Formula	Space group	Case	Theory	Remark	Result
tmeda adsorbed on Co/Si-terminated CoSi(100) precovered with 15.4 Si per nm²	-	1.56 nm² cell, tmeda: tetramethylethylenediamine	optB88-vdW//rev-vdW-DF2	the same calculation in rev-vdW-DF2 missed its lab check on clean surfaces; the surface itself rearranges; an adsorbed state may be short-lived; the layer is metastable	chemisorption or physisorption energy (negative if bound) -1.49 eV
amorphous silicon nitride with excess silicon and 13 at.% incorporated H (SiN:H, simulated as Si52N56H16)	-	reaction Si-N + NH3 → Si-NH2 + H-N of one molecule with one Si-N bond, at one 1.71 Å bond picked as typical, with the attacked Si bonded to 1 H and 3 N, and the leaving N to 3 Si at angles of 115° and 118° to the bond	r2SCAN on r2SCAN+rVV10 geometries	barely checked against measurements; the glass is a bond-switching model; other bonds change too; probably about 0.2 eV too low, to judge by coupled cluster on molecules; includes the molecule's move from another atom, where it may react more easily; the attacked bond doesn't fully break	Ea (from the molecule's lowest state next to the bond) 2.37 eV
zirconium disilicide	Cmcm	interstitial Cl	LAK + defect scattering theory	not checked against measurements; a host atom left its site as it relaxed; another form has nearly the same energy	direction-averaged residual resistivity per atomic percent in the dilute limit 70.7 μΩ cm per at.%
reaction Sc(acac)2* + H* → Sc(acac)* + Hacac* on Al/Sc-terminated Al3Sc(111)	-	Hacac: acetylacetone (enol), acac: acetylacetonate	optB88-vdW//rev-vdW-DF2	the same calculation in rev-vdW-DF2 missed its lab check; the saddle is only one stage's, and another may be higher; the barrier may be too low, as DFT didn't follow the whole path; DFT didn't follow the whole path; the saddle is mainly another motion than the bond's breaking	activation energy relative to the separately adsorbed reactants 2.81 eV
threefold-coordinated Ga with a dangling bond, bonded to two As and one O, near the interface of Al2O3 on the cation-terminated In0.5Ga0.5As(001) surface	-	0.4 Å into the In0.5Ga0.5As from interface 1, the upper cation-terminated (001) face of In0.5Ga0.5As against Al2O3	HISS	one site in one model; shallow levels aren't counted	charge state stable throughout the band gap of In0.5Ga0.5As 1 e
gaseous SnF3Cl	-	name: chlorotrifluorotin	binary-encounter-Bethe (BEB) theory on Hartree-Fock orbitals with an ωB97M-V threshold	not checked against measurements	electron-impact TICS at 200 eV 7.08 Å²; electron-impact TICS at 500 eV 4.49 Å²; electron-impact TICS at 1000 eV 2.81 Å²
amorphous In-Ga-Zn oxide (In:Ga:Zn = 10:1:1)	-	O atom (bonded to 3 In and 1 Ga at 1.95 to 2.64 Å), defect-free, quenched sample 3	r2SCAN with semicore states	such values missed their lab check; a learned potential made the glass	C_Q (e²qQ/h) of ¹⁷O 3.59 MHz
β-Si3N4(0001) with 6.0 NH2 and 6.0 NH per nm², after adsorbing 1.3 HCl per nm²	-	1.50 nm² cell	rev-vdW-DF2//r2SCAN+rVV10	-	shift of the vacuum level from the unmodified surface, relative to the potential deep in the slab 1.67 eV
the reaction NbH3Cp2(g) + 2 SiH3CH3(g) → NbSi2(s) + 2 CpH(g) + 5/2 H2(g) + 2 CH4(g)	-	-	optB88-vdW//rev-vdW-DF2	this method missed its lab check, putting depositions too far uphill	ΔE_elec of reaction -0.92 eV; reaction free energy ΔG(T = 200 °C, pi = 1 bar for each gas) -2.85 eV; reaction free energy ΔG(T = 300 °C, pi = 1 bar for each gas) -3.27 eV; reaction free energy ΔG(T = 400 °C, pi = 1 bar for each gas) -3.68 eV
gas-phase reaction SbH2(SH) → SbH + H2S	-	-	ωB97M-V//PBE0-D3(BJ)	not checked against measurements; the products need a change of spin	one-step enthalpy of the transition state relative to the reactants at 298 K 168.8 kJ/mol; one-step free-energy barrier, ΔG‡, at T = 298 K and p = 1 bar 168 kJ/mol; one-step free-energy barrier, ΔG‡, at T = 500 K and p = 1 bar 167 kJ/mol; one-step free-energy barrier, ΔG‡, at T = 700 K and p = 1 bar 167 kJ/mol
amorphous InGaZnO4 of low density (5.24 g/cm³)	-	Ga atom (bonded to 4 O; 3.81 Å from the defect) at an O vacancy holding one H (charge -1; as H on metal; the missing O was bonded to 1 In, 1 Ga and 1 Zn; nearest metals Zn at 1.5 Å, Ga at 1.9 Å, In at 2.2 Å, Zn at 2.7 Å and In at 3.1 Å)	LAK on r2SCAN geometries	such values missed their lab check; a learned potential made the glass; metals trap two of the electrons, and in HSE06 such forms are almost never as stable as charge +1	nuclear quadrupole coupling constant C_Q of ⁷¹Ga 15.4 MHz
clean Si(001)-2×1	-	reaction AsH2C(CH3)3(g) → AsHC(CH3)3* + H* (dissociative adsorption) at the two atoms of one dimer (bare Si and bare Si), 2.36 nm² cell	r2SCAN+rVV10	not checked against measurements	precursor-state adsorption energy before reaction (negative = bound) -1.50 eV; reaction energy from separated reactants to product -2.64 eV
OH-terminated amorphous Al2O3 (7.2 OH nm⁻²)	-	reaction SnCl4 → SnCl3* + Cl*, 1.11 nm² cell	ωB97M-V//r2SCAN+rVV10	r2SCAN+rVV10 missed its lab check on barriers; one patch of a glass that a learned potential made; other bonds change too; the slab has a lower form	energy barrier with respect to the adsorbed state 0.60 eV; energy of the transition state with respect to the separated reactants -1.04 eV
HfCl4 adsorption on clean Ia-3 Y2O3(111)	-	coverage 0.52 per nm², reacted: split into HfCl3 (on O and Y) and Cl (on Y), 1 Hf-Cl bond opened	r2SCAN+rVV10	not checked against measurements; other products may be lower	reactive adsorption energy from the gas (negative if exothermic) -5.44 eV
m-hafnium oxide	-	interstitial H complexed with interstitial F, in its lowest form at each charge	hybrid DFT (HSE06)	not checked against measurements	change in defect formation energy at -1.5% volumetric strain under hydrostatic deformation, charge state 0 95 meV; change in defect formation energy at +1.5% volumetric strain under hydrostatic deformation, charge state 0 -80 meV; change in defect formation energy at -2% biaxial strain in the (001) plane for charge state 0 20 meV; change in defect formation energy at +2% biaxial strain in the (001) plane for charge state 0 -18 meV; strain-induced shift in formation energy for charge state q = 0, uniaxial stress along [100], ε = -1% -20 meV; strain-induced shift in formation energy for charge state q = 0, uniaxial stress along [100], ε = +1% 11 meV
CNC(CH2)NC(ads) on Ni(111)	-	-	rev-vdW-DF2	-	closest C(ads)–Ni(surf) contact 1.86 Å; max. C-N bond length (adsorbate) 1.39 Å; intra-adsorbate C–C bond length 1.36 Å; C-H bond length of the adsorbed species 1.09 Å
AlEt3 adsorbed on a free monolayer of WSe2	-	coverage 0.66 per nm², intact	HSE06-D3//r2SCAN+rVV10	not checked against measurements; counts from the monomer, though the vapour can be largely dimers	E_slab+ads − E_slab − E_ads,free -1.15 eV
B4C	Cm	interstitial Mo	hybrid DFT (HSE06)	a lower state may be missing; this method missed its lab check	most positive stable charge state 2 e; lowest stable net charge -2 e
cubic boron nitride	-	Cl-for-N substitution, charge +2, no free-carrier scattering, 1e20 defects/cm³	HSE06 (partly with r2SCAN force constants) + T-matrix and Boltzmann transport	the same calculation in r2SCAN missed its lab check on dopants that give free carriers; the defect's scattering is probably a little low; from a small supercell, whose images affect the defect strongly	lattice contribution to the thermal conductivity at 200 K 962 W m⁻¹ K⁻¹; lattice contribution to the thermal conductivity at 400 K 364 W m⁻¹ K⁻¹; lattice contribution to the thermal conductivity at 600 K 286 W m⁻¹ K⁻¹
SiH3(NiPr2) on an amorphous SiO2 film surface with [OH] = 4.1 nm⁻²	-	coverage 0.69 per nm², reacted: split into SiC6H16N (on O) and H (on Si), 1 Si-H bond opened	ωB97M-V//r2SCAN+rVV10	the same calculation in r2SCAN+rVV10 missed its lab check; one small patch, and a learned potential made the glass; the surface is metastable, as it has a lower form; other products may be lower	reactive adsorption energy from the gas (negative if exothermic) -1.69 eV
gas-phase dissociative electron attachment e⁻ + GaMe(iBu) → Ga(iBu) + CH3⁻	-	-	PBE0-D3(BJ)//ωB97X-D3(BJ)	not checked against measurements	0 K thermochemical threshold energy 1.61 eV
cubic gallium arsenide	-	vacant Ga site complexed with an O-for-As substitution, charge 0, spin 1, about Cs symmetry, nucleus: As with 4 Ga at 2.45 to 2.47 Å, 4.09 Å from the atom with the most spin, mean of 2 alike	r2SCAN on HSE06 geometries	-	arsenic-75 quadrupolar coupling constant CQ 8.95 MHz; net unpaired spin inside the atomic Voronoi polyhedron 0.039 electrons
C	Fd-3m	As on C's site next to interstitial H, charge 0, atom: As with 1 H at 1.44 Å and 4 C at 1.79 to 1.84 Å, part of the defect	PBEsol ΔSCF on r2SCAN geometries	such values missed their lab check	As 3d core-level shift with respect to As_C in the +1 charge state -2.59 eV
D022 Al3Hf	-	r2SCAN structure	r2SCAN + Boltzmann transport with a constant mean free path	this method missed its lab check	Hall carrier concentration nH at 295 K (from the magnitude of the mean RH) 2.61 ×10²² cm⁻³; μ_Hall/ℓ (T = 295 K, MFP ℓ in nm) 1.57 cm2/V·s